Simulation summary

Within r2SCAN, MoNiAl10 (R-3) is found to have a density of states within about 0.4 eV of the Fermi level of 0.473 states/eV per atom.
Within PBEsol, NbIrCo2 (P4/mmm) is found to have a density of states within about 0.4 eV of the Fermi level of 0.887 states/eV per atom.
Within r2SCAN, Pd-site Co (CoPd) in MnP-type PdSi (site fraction 1/16) is found to have a density of states within about 0.4 eV of the Fermi level of 0.263 states/eV per atom.
Within BEEF-vdW, a neutral vacant Sb site (VSb) in Sr2PtNSb (P4/mmm) (30 atoms/cell) is found to have a density of states within about 0.4 eV of the Fermi level of 0.306 states/eV per atom.
Zr2V3Ir (P63/mmc) was studied in rev-vdW-DF2, where its density of states within about 0.4 eV of the Fermi level equals 1.067 states/eV per atom.
Within PBEsol, a neutral P vacancy in Y6GeP2Se3 (P-1) (36-atom cell) (remark: doubtful: it relaxed to a cell whose proportions differ from the given one's by over 8%) is found to have a density of states within about 0.4 eV of the Fermi level of 0.317 states/eV per atom.
Ir8NbSn15 (F-43m) was studied in optB88-vdW, where its density of states within about 0.4 eV of the Fermi level equals 0.420 states/eV per atom.
Within PBEsol, Y-site La (LaY) in Y2CuGeBi (P63/mmc) (site fraction 1/12) is found to have a density of states within about 0.4 eV of the Fermi level of 0.281 states/eV per atom.
Within HSE06, As substituting for N in PdCu3N (Pm-3m) (1 in 7) (remark: doubtful: the k-points may have missed a band edge, or a crossing of bands) is found to have a density of states within about 0.4 eV of the Fermi level of 0.060 states/eV per atom.
Sn substituting for Al (7-fold site) in SrCu2Al3 (Cmcm) (1 in 12) was studied in PBEsol, where its density of states within about 0.4 eV of the Fermi level equals 0.232 states/eV per atom.
Sn substituting for Pd in 1T-PdSe2 (P-3m1) (1 in 9) was studied in SCAN+rVV10, where its density of states within about 0.4 eV of the Fermi level equals 0.345 states/eV per atom.
Within HSE06, Ti-site Nb (NbTi) (site 1 of 3) in Ti3TaAl8 (Amm2) (site fraction 1/9) is found to have a density of states within about 0.4 eV of the Fermi level of 0.279 states/eV per atom.
Within r2SCAN, Lu2ScHfN4 (Cmmm) is found to have a density of states within about 0.4 eV of the Fermi level of 0.150 states/eV per atom and an energy of mixing from Sc3HfN4 and Lu3HfN4 in the Cmmm structure of 29.21 meV/atom.
Au3GaAl2 (P21/m) was studied in r2SCAN, where its density of states within about 0.4 eV of the Fermi level equals 0.257 states/eV per atom.
Ca4Pd2N (I4/mmm) was studied in LDA, where its density of states within about 0.4 eV of the Fermi level equals 0.427 states/eV per atom.
Within r2SCAN+D3(BJ), V6RuPd (Pm-3) is found to have a density of states within about 0.4 eV of the Fermi level of 0.871 states/eV per atom.
Within vdW-DF-C09, LaFe2Ga9 (P6/mmm) is found to have a density of states within about 0.4 eV of the Fermi level of 0.474 states/eV per atom.
Within HSEsol, As-site Se (SeAs) in BaAg4As2 (P42/mnm) (site fraction 1/8) is found to have a density of states within about 0.4 eV of the Fermi level of 0.151 states/eV per atom.
A neutral Al-on-Ti antisite (AlTi) in TiPtAl (P63/mmc) (36 atoms/cell) was studied in HSE06, where its density of states within about 0.4 eV of the Fermi level equals 0.472 states/eV per atom.
A neutral B vacancy in GdRu3B2 (P6/mmm) (36-atom cell) was studied in r2SCAN, where its density of states within about 0.4 eV of the Fermi level equals 0.672 states/eV per atom, its spin polarisation near the Fermi level equals 15.39 %, its net spin moment of the cell equals 38.89 μB and its largest spin moment on one atom equals 6.871 μB.
Within PBEsol, Ti-site Ru (Ru_Ti) in Ti2NbVO8 (Immm) (site fraction 1/8) is found to have a density of states within about 0.4 eV of the Fermi level of 0.317 states/eV per atom, a spin polarisation near the Fermi level of 72.06 %, a net spin moment of the cell of 5.984 μB and a largest spin moment on one atom of 1.150 μB.
A neutral vacant Ga site (VGa) in LaIr2Ga2 (I4/mmm) (25 atoms/cell) was studied in r2SCAN-L, where its density of states within about 0.4 eV of the Fermi level equals 0.528 states/eV per atom.
Within r2SCAN, Au3Ag2In3 (C2/m) is found to have a density of states within about 0.4 eV of the Fermi level of 0.291 states/eV per atom.
Within LDA, Al2B2Sb3As (Cm) is found to have a density of states within about 0.4 eV of the Fermi level of 0.107 states/eV per atom.
Se-site Bi (BiSe) (site 3 of 3) in ZrSe3 (P21/m) (x_Bi = 4.17%) was studied in rVV10, where its density of states within about 0.4 eV of the Fermi level equals 0.258 states/eV per atom.
Mg7Zn2Al2 (C2/m) was studied in r2SCAN-L, where its density of states within about 0.4 eV of the Fermi level equals 0.376 states/eV per atom.
Within MS0, MoAs (P-6m2) is found to have a density of states within about 0.4 eV of the Fermi level of 0.412 states/eV per atom.
Within HSE06, U4Te3O4 (I4/mmm) (remark: doubtful) is found to have a density of states within about 0.4 eV of the Fermi level of 0.055 states/eV per atom and a spin polarisation near the Fermi level of 99.05 %.
Ag-site Cd (CdAg) in Ag3Sn (Pm-3m) (site fraction 1/24) was studied in PBEsol, where its density of states within about 0.4 eV of the Fermi level equals 0.299 states/eV per atom.
Within rSCAN, a neutral vacant Ir site (VIr) in Ba2IrO4 (I4/mmm) (35 atoms/cell) is found to have a density of states within about 0.4 eV of the Fermi level of 0.578 states/eV per atom.
Within rev-vdW-DF2, SnTa2S6 (P-1) is found to have a density of states within about 0.4 eV of the Fermi level of 0.239 states/eV per atom.
Within r2SCAN+rVV10, 1T-ZrTe2 is found to have a density of states within about 0.4 eV of the Fermi level of 0.236 states/eV per atom.